r2SCAN+rVV10 gives TiOBr (2L) a separation energy per unit area of 0.238 J/m2, an interfacial shear stiffness of 16.6 GPa/nm and an interlayer gap between outermost atomic planes of 2.90 Å.
r2SCAN+rVV10 predicts that R-3m CuInO₂(01-12) grown on I-42d AgAlS₂(110) has a work of separation per unit area of 0.920 J/m2, a d_min (film–substrate) of 1.80 Å and an interface dipole potential of -1.07 eV.
r2SCAN+rVV10 predicts that I-42m Zr3GeO8(101) on P63/mmc MoTe2(0001) has a work of separation per unit area of 0.493 J/m2, a d_min (film–substrate) of 3.03 Å and an interface dipole potential of 0.192 eV.
r2SCAN+rVV10 gives P42/mnm TaO2(100) on P63/mmc Hf(0001) a work of separation per unit area of 3.32 J/m2, a d_min (film–substrate) of 1.97 Å and a work function of the film minus that of the substrate of 0.237 eV.
r2SCAN+rVV10 gives I4/mmm In(101) grown on I4₁/amd Mo₂N(100), lattice match 4 a work of separation per unit area of 2.14 J/m2, a d_min (film–substrate) of 2.54 Å and a work function of the film minus that of the substrate of -0.0359 eV.
r2SCAN+rVV10 predicts that P6₃/mmc K₃Bi(10-11) grown on C2/m Ga₂O₃(100) has a work of separation per unit area of 0.631 J/m2, a d_min (film–substrate) of 2.85 Å and an interface dipole potential of -2.07 eV.
r2SCAN+rVV10 gives Ibam Ti₆Ge₅(010) grown on Fd-3m HfMo₂(100), lattice match 2 a work of separation per unit area of 3.82 J/m2, a d_min (film–substrate) of 2.53 Å and a work function of the film minus that of the substrate of 0.260 eV.
r2SCAN+rVV10 gives P4/nmm BaHfN2(001) on F-43m GaAs(110), fit 2 a work of separation per unit area of 0.408 J/m2, a d_min (film–substrate) of 3.46 Å and an interface dipole potential of -1.95 eV.
r2SCAN+rVV10 gives Fd-3m LaRh₂(110) grown on Fm-3m Li₂S(110), lattice match 2 (remark: this method failed a lab check: work of separation) a work of separation per unit area of 1.53 J/m2.
r2SCAN+rVV10 gives P4/nmm LaCuOSe(102) grown on Pm-3m SrTiO₃(100) a work of separation per unit area of 1.42 J/m2, a d_min (film–substrate) of 1.95 Å and an interface dipole potential of -0.465 eV.
r2SCAN+rVV10 gives F-43m ErNiSb(110) grown on I-42d CuInS₂(110) a work of separation per unit area of 1.46 J/m2, a d_min (film–substrate) of 2.29 Å and an interface dipole potential of -1.13 eV.
r2SCAN+rVV10 predicts that Ru(0001) deposited on Sr-ended SrSnO₃(010) (orthorhombic perovskite structure) (remark: this method failed a lab check: a work of adhesion's change between two substrates) has an interface separation energy of 0.950 J/m2, an effective work of adhesion min(W_sep, 2γ_metal) of 0.947 J/m2 and a wetting angle of 135 °.
r2SCAN+rVV10 gives Pmmn RuB₂(110) grown on P6₃mc InN(11-20) (remark: this method failed a lab check: work of separation) a work of separation per unit area of 2.44 J/m2.
r2SCAN+rVV10 gives P6₃/mmc MoTe₂(0001) grown on Pa-3 SrN₂O₆(111) a work of separation per unit area of 0.197 J/m2, a d_min (film–substrate) of 3.30 Å and an interface dipole potential of -0.164 eV.
r2SCAN+rVV10 predicts that C2/c Cu₆Sn₅(110) grown on R-3m RbSmS₂(10-11) (remark: this method failed a lab check: work of separation) has a work of separation per unit area of 0.686 J/m2.
r2SCAN+rVV10 gives Fm-3m Cu(111) grown on Pnma GeSe(100) (remark: this method failed a lab check: work of separation) a work of separation per unit area of 1.24 J/m2.
r2SCAN+rVV10 predicts that Fm-3m CoSi2(111) on Pnma YScO3(110) (remark: this method failed a lab check: work of separation) has a work of separation per unit area of 1.41 J/m2.
r2SCAN+rVV10 gives Pnma Ca₂GeO₄(101) grown on C2/c Lu₂SiO₅(10-1) a work of separation per unit area of 1.91 J/m2, a d_min (film–substrate) of 2.13 Å and an interface dipole potential of -3.01 eV.
r2SCAN+rVV10 predicts that Fm-3m Co(100) grown on P-42₁c Pd₄S(001) has a work of separation per unit area of 3.93 J/m2, a d_min (film–substrate) of 2.47 Å and a work function of the film minus that of the substrate of -0.454 eV.
r2SCAN+rVV10 gives Pnnm RuAs₂(001) grown on R3m MoS₂(0001) a work of separation per unit area of 0.741 J/m2, a d_min (film–substrate) of 2.48 Å and an interface dipole potential of -0.455 eV.
r2SCAN+rVV10 predicts that P2₁ HfZrO₄(10-2) [ferroelectric hafnia (210)] grown on P6₃mc ZnO(11-20) has a work of separation per unit area of 1.55 J/m2, a d_min (film–substrate) of 1.97 Å and an interface dipole potential of 0.336 eV.
r2SCAN+rVV10 gives P6₃/mmc Sr(10-10) grown on I4₁/a BaWO₄(112), lattice match 3 (remark: this method failed a lab check: work of separation) a work of separation per unit area of 0.747 J/m2.
r2SCAN+rVV10 predicts that Al(111) deposited on AlF₃(01−12) (rhombohedral trifluoride structure) (remark: this method failed a lab check: a work of adhesion's change between two substrates) has an interface separation energy of 0.500 J/m2, an effective work of adhesion min(W_sep, 2γ_metal) of 0.498 J/m2 and a wetting angle of 121 °.
r2SCAN+rVV10 predicts that Pm-3m CoGa(110) grown on Fm-3m Au(110) has a work of separation per unit area of 2.94 J/m2, a d_min (film–substrate) of 2.63 Å and a work function of the film minus that of the substrate of -0.0205 eV.
r2SCAN+rVV10 predicts that Fm-3m Al(111) on Pm-3m LaB6(111) has a work of separation per unit area of 1.37 J/m2, a d_min (film–substrate) of 2.26 Å and a work function of the film minus that of the substrate of 0.246 eV.
r2SCAN+rVV10 predicts that Pm-3m CsCl(110) grown on F-43m ThNiSn(110) has a work of separation per unit area of 0.512 J/m2, a d_min (film–substrate) of 2.53 Å and an interface dipole potential of -2.50 eV.
r2SCAN+rVV10 predicts that F-43m ZnSe(110) grown on P4₂/mnm MnF₂(100) has a work of separation per unit area of 0.286 J/m2, a d_min (film–substrate) of 2.20 Å and an interface dipole potential of -0.250 eV.
r2SCAN+rVV10 predicts that Cmce BaSiN2(010) on C2/c Ta2O5(100) has a work of separation per unit area of 0.657 J/m2, a d_min (film–substrate) of 2.94 Å and an interface dipole potential of -2.99 eV.
r2SCAN+rVV10 predicts that R-3m PtCoO₂(0001) grown on Fd-3m Ca₂Nb₂O₇(110) (remark: this method failed a lab check: work of separation) has a work of separation per unit area of 1.48 J/m2.
r2SCAN+rVV10 predicts that Fm-3m MgO(100) grown on F-43m HoNiSb(100) has a work of separation per unit area of 0.810 J/m2, a d_min (film–substrate) of 2.00 Å and an interface dipole potential of -1.39 eV.
r2SCAN+rVV10 gives R-3m Bi3Se4(0001) on Fm-3m Rh(110) a work of separation per unit area of 2.74 J/m2, a d_min (film–substrate) of 2.43 Å and a work function of the film minus that of the substrate of 0.169 eV.
r2SCAN+rVV10 predicts that TaNiTe₅ (2L) (remark: this method failed a lab check: work of separation) has a separation energy per unit area of 0.350 J/m2.